First-principles data

compound  symmetry  case  theory  effective mass of electrons [m_0]
AgPt$_{2}$S$_{3}$  P$\bar{3}$m1  -  HSE06  0.24
As$_{2}$Bi$_{3}$Ca$_{3}$PSe$_{3}$  Cm  -  mTASK  1.31
Ba$_{2}$CaO$_{12}$PbTi$_{4}$  Fmm2  -  HSE06  0.79
RbZnP  P-6m2  -  PBEsol  0.14
Hf$_{2}$Pt$_{3}$S$_{7}$Se$_{3}$  Cm  free-standing 2D crystal, 1-layer-thick film  rVV10  0.48
LaO$_{4}$Y  Cm  -  r2SCAN+D3(BJ)  1.29
Ag$_{2}$BiF$_{8}$Sb  I4/mmm  -  r2SCAN  0.50
AgI$_{4}$Li$_{2}$Na  I$\bar{4}$2m  -  SG4  0.31
Ca$_{4}$PbTe$_{5}$  I4/mmm  -  r2SCAN  0.18
Sr4CaBi2O2  P4/mmm  -  SCAN  0.16
As$_{2}$CoRhS$_{2}$  P2$_{1}$  -  PBEsol  0.59
BaO$_{8}$TiV$_{2}$  P$\bar{3}$m1  -  r2SCAN+D3(BJ)  1.08